Simulation summary

crystal & space group & case & method & remark & substitutional energy [eV] \\
\hline
Au$_{5}$Ag & Cmmm, orthorhombic & Cu substituting for Ag (CuAg), substituted fraction x = 1/6 & DFT-PBEsol & - & 0.15 \\
chalcopyrite magnesium silicon arsenide & I$\bar{4}$2d, tetragonal & Ag substituting for Si (AgSi), substituted fraction x = 1/16 & PET-OMat-S (machine-learned potential) & - & 2.26 \\
BaHg$_{2}$ & Imma, orthorhombic & Au substituting for Hg (AuHg), substituted fraction x = 1/16 & DFT-PBEsol & - & 0.05 \\
La$_{4}$Zn$_{3}$Si$_{5}$ & P$\bar{6}$m2, hexagonal & Cu substituting for Zn (CuZn) (site 1 of 2), substituted fraction x = 1/9 & DFT-PBEsol & - & 0.17 \\
ScZr4N4 & I4/m & C substituting for N, 1 in 16 & DFT-HSE06 & - & 1.43 \\
Sc$_{5}$SnBi$_{4}$ & I4/m, tetragonal & As substituting for Bi (AsBi), substituted fraction x = 1/12 & PET-OMAD-S (machine-learned potential) & - & -1.15 \\
Ni$_{3}$Sn$_{2}$ & C2/m, monoclinic & Al substituting for Sn (AlSn) (6-fold site), substituted fraction x = 1/12 & DFT (LDA) & doubtful: it includes the strain energy of another functional's geometry & -0.74 \\
HfCuZn & P31m, trigonal & Cd substituting for Cu (CdCu) (next to 6 Hf and 3 Zn), substituted fraction x = 1/9 & DFT-HSE06 & - & 0.92 \\
Ti$_{2}$ZnN & P6$_{3}$/mmc, hexagonal & Bi substituting for Zn (BiZn), substituted fraction x = 1/8 & r2SCAN+SOC & doubtful: it includes the strain energy of another functional's geometry & -0.21 \\
SrMg$_{2}$N$_{2}$ & P4mm, tetragonal & Si substituting for N (SiN) (site 2 of 2), substituted fraction x = 1/16 & MACE-MPA-0 (machine-learned potential) & - & 1.60 \\
Yb$_{2}$CdS$_{4}$ & I4$_{1}$/amd, tetragonal & Ag substituting for Cd (AgCd), substituted fraction x = 1/4 & MACE-MPA-0 (machine-learned potential) & - & 1.51 \\
boron disulfide (BS$_{2}$) & P2$_{1}$/c, monoclinic & C substituting for B (CB) (site 2 of 2), substituted fraction x = 1/8 & HSE06+D3(BJ) & doubtful: it includes the strain energy of another functional's geometry & 3.41 \\
Mg$_{2}$SnZnO$_{4}$ & Pmm2, orthorhombic & Al substituting for Zn (AlZn), substituted fraction x = 1/4 & DFT (LDA) & doubtful: it includes the strain energy of another functional's geometry & -2.24 \\
Hf2Ti3CN4 & I4mm & O substituting for N (site 2 of 4), 1 in 20 & DFT-PBEsol & - & -1.35 \\
MgLa$_{2}$Cu$_{4}$Si$_{3}$ & C222, orthorhombic & Zn substituting for Si (ZnSi) (5-fold site), substituted fraction x = 1/9 & DFT-PBEsol & - & 1.16 \\
LaPd$_{4}$Se$_{2}$ & P4$_{2}$/mnm, tetragonal & Ba substituting for La (BaLa), substituted fraction x = 1/4 & PET-MAD-S 1.6 (machine-learned potential) & - & 0.71 \\